First-principles data

- ZB InP, Fe_In center, charge -1, spin 2, about D2d symmetry, nucleus: In with 4 P at 2.54 to 2.57 Å, 4.13 Å from the atom with the most spin, mean of 8 alike: PBEsol on HSE06 geometries (remark: a mean over unlike nuclei or directions; another electronic state than HSE06's; the isotropic part lacks core polarization) indium-115 isotropic HFC constant 21.8 MHz, axial component of the ¹¹⁵In hyperfine tensor, (A∥ − a_iso)/2 1.41 MHz
- bixbyite In₂O₃, Ir_In center, charge +1, spin 1/2, on the In site with 6 O at a mean 2.18 Å, about Ci symmetry, nucleus: In with 6 O at 2.13 to 2.26 Å, 3.35 Å from the atom with the most spin, mean of 2 alike: r2SCAN on HSE06 geometries (remark: the isotropic part lacks core polarization) indium-115 isotropic HFC constant -27.1 MHz, axial component of the ¹¹⁵In hyperfine tensor, (A∥ − a_iso)/2 0.35 MHz
- InGaZnO₄ (No. 10), W_In-Va_Zn, Ga and Zn ordered in rows, charge 0, spin 1/2, on the In site with 6 O at a mean 2.19 Å, about C1 symmetry, nucleus: In with 6 O at 2.14 to 2.24 Å, 3.34 Å from the atom with the most spin: DD-PBE0 on HSE06 geometries (remark: sensitive to the k-mesh; the isotropic part lacks core polarization) indium-115 isotropic HFC constant 270 MHz, axial component of the ¹¹⁵In hyperfine tensor, (A∥ − a_iso)/2 4.09 MHz
- wurtzite GaN (P63mc), In on Ga's site next to Mg on Ga's site, charge 0, spin 1/2, about C1 symmetry, nucleus: In with 4 N at 2.07 to 2.13 Å, part of the defect, 4.6 Å from the atom with the most spin: HSE06 hybrid DFT (remark: may not be the lowest state of this charge; the cell is far too small for this state; sensitive to the k-mesh; the isotropic part lacks core polarization) indium-115 isotropic HFC constant -67.1 MHz, axial component of the ¹¹⁵In hyperfine tensor, (A∥ − a_iso)/2 3.08 MHz
- monoclinic HfO₂, In_Hf-Nb_Hf, charge -1, spin 1/2, about C1 symmetry, nucleus: In with 7 O at 2.12 to 2.39 Å, part of the defect, 3.84 Å from the atom with the most spin: HSE06 hybrid DFT (remark: the isotropic part lacks core polarization) indium-115 isotropic HFC constant 88.7 MHz, axial component of the ¹¹⁵In hyperfine tensor, (A∥ − a_iso)/2 1.87 MHz
- wurtzite ZnO (No. 186), Ag_Zn-In_Zn, charge +1, spin 1/2, about C1 symmetry, nucleus: In with 4 O at 2.01 to 2.06 Å, part of the defect, 3.55 Å from the atom with the most spin: PBEsol on HSE06 geometries (remark: rough, as it's sensitive to the k-mesh; the isotropic part lacks core polarization) indium-115 isotropic HFC constant -1.44 MHz, axial component of the ¹¹⁵In hyperfine tensor, (A∥ − a_iso)/2 -0.33 MHz